rutile TiO2, titanium-vacancy-assisted migration of titanium-site yttrium, q=-5 | RPA+ on HSE06's orbitals (remark: The guest and the vacancy have formal charges of one sign, so they may repel, and be kept together only by the definition; this method missed its lab check) | migration barrier (along [0 0 1]) 2.25 eV
3C-SiC, carbon-vacancy-assisted migration of carbon-site nitrogen, q=+2, unpaired electrons: 1 | DFT-r2SCAN (remark: this method missed its lab check) | migration barrier (in all three dimensions) 4.55 eV
ordered zinc-blende SiGe, hafnium diffusing interstitially, q=0, unpaired electrons: 2 | RPA+ on HSE06's orbitals (remark: If the spin changes on the way, to 0 unpaired electrons, the barrier in HSE06 could be as low as 1.75 eV; The program warned of gap_may_close) | migration barrier (in all three dimensions) 1.96 eV
rhombohedral YOF, lanthanum diffusing interstitially, q=+3 | DFT-r2SCAN (remark: In r2SCAN the search met a form with two or more host atoms on other elements' sites, 3.7 eV under the path's top) | migration barrier (within the (0 0 1) plane) 3.83 eV | upper bound on the migration barrier (in all three dimensions) 4.18 eV
hcp Co, cobalt-vacancy-assisted migration of cobalt-site vanadium | DFT-r2SCAN (remark: In r2SCAN this host's supercell distorts by itself, as its close-packed layers shift by about 0.02 Å into pairs, which gains about 0.3 eV) | migration barrier (in all three dimensions) 0.85 eV | top of the highest hop in which the guest moves 0.31 eV | activation energy of diffusion 2.66 eV; vs lab value: Co (phase not stated): activation energy of diffusion = 53 kcal/mol (for V, 1373 to 1573 K, chemical diffusion, 0-17 at% V)
zinc-blende AlAs, magnesium diffusing interstitially, q=+2 | RPA+ on HSE06's orbitals | migration barrier (in all three dimensions) 1.06 eV
BN, Cl migration by the interstitial mechanism, zinc-blende, charge -1 | CCSD(T) embedded in RPA+ (remark: The final single points moved r2SCAN's barrier by +0.13 eV, so it depends on the k-points, or on which electronic state a run finds; At the highest saddle the closed shell isn't the lowest electronic state; If the spin changes on the way, to 2 unpaired electrons, the barrier in r2SCAN in the smaller cell could be as low as 2.69 eV; this method missed its lab check) | migration barrier (in all three dimensions) 2.92 eV
wurtzite AlN, gallium diffusing interstitially, q=+3 | CCSD(T) embedded in RPA+ (remark: this method missed its lab check) | migration barrier (within the (0 0 1) plane) 1.58 eV